the O-site F dopant in amorphous InGaZnO (In/Ga/Zn = 4/1/1) (at an O site originally bonded to Zn at 1.96 Å, In at 2.09 Å, In at 2.14 Å, In at 2.20 Å) was studied in HISS (remark: a learned potential made the glass; not checked against measurements; one site in one model), where its Fermi level, counted upwards from the conduction band minimum, at which the ion takes two electrons and parts into a neutral O vacancy and a distant ion (charge +1) equals 0.68 eV.

The band of the symmetric C-H stretch of CH3 bonded to Al (one mode per cell) at the reacting site before the step Cl* + AlMe2* → AlMe2Cl (earlier: AlMe2Cl monomer dissociates at its bond to Cl) on clean Rh(111) surface (1.0 nm² cell) was studied in PBEsol (remark: such values missed their lab check in r2SCAN+rVV10), where its harmonic wavenumber equals 2946 cm-1.